Simulation summary

r2SCAN+rVV10 predicts that a Br atom (bonded to Ge of the surface) of reacted HBr (split into Br (on Ge) and H (on Ge)) on pristine p(2×2)-reconstructed Ge(100) with buckled dimers (at a coverage of 0.78/nm²) (remark: other products may be lower) has a Br–Ge bond length to the surface of 2.35 Å and a height along the surface normal, measured from the adsorbate-free slab's topmost heavy atom of 1.7 Å.